Computed values

When gaseous CrCp(NH2) (name: amido(cyclopentadienyl)chromium) is calculated with ωB97M-V without VV10//ωB97X-D3(BJ) (remark: not checked against measurements), the mean static electronic polarizability is 14.0 Å³.
When gaseous TaO(OH)(OtBu)2 (name: bis(tert-butoxo)(hydroxo)oxotantalum) is calculated with ωB97M-V without VV10//ωB97X-D3(BJ) (remark: not checked against measurements), the mean static electronic polarizability is 22.7 Å³.
We ran ωB97M-V without VV10//ωB97X-D3(BJ) on gaseous MnCp(CO)(SMe2) (name: carbonyl(cyclopentadienyl)(dimethyl sulfide)manganese) (remark: not checked against measurements) and found that its mean static electronic polarizability is 21.6 Å³.
When gaseous YH(NMe2)2 (name: bis(dimethylamido)hydridoyttrium) is calculated with ωB97M-V without VV10//ωB97X-D3(BJ) (remark: not checked against measurements), the mean static electronic polarizability is 17.7 Å³.
We ran ωB97M-V without VV10//ωB97X-D3(BJ) on gaseous Ru(CO)2(tBu-dad) (name: dicarbonyl(1,4-di-tert-butyl-1,4-diazabutadiene)ruthenium) (remark: not checked against measurements; a ground state's spin is unsure) and found that its mean static electronic polarizability is 31.4 Å³.
We ran ωB97M-V without VV10//ωB97X-D3(BJ) on gaseous SeH(NHtBu) (name: (tert-butylamido)hydridoselenium) (remark: not checked against measurements) and found that its mean static electronic polarizability is 13.1 Å³.
When gaseous SbH2(NiPr2) (name: (diisopropylamido)dihydridoantimony) is calculated with ωB97M-V without VV10//ωB97X-D3(BJ) (remark: not checked against measurements), the mean static electronic polarizability is 18.7 Å³.
When gaseous Te(NEt2)(OH) (name: (diethylamido)(hydroxo)tellurium) is calculated with ωB97M-V without VV10//ωB97X-D3(BJ) (remark: not checked against measurements), the mean static electronic polarizability is 15.3 Å³.
We ran ωB97M-V without VV10//ωB97X-D3(BJ) on gaseous ScCp2(SH) (name: bis(cyclopentadienyl)(sulfanyl)scandium) (remark: not checked against measurements) and found that its mean static electronic polarizability is 23.2 Å³.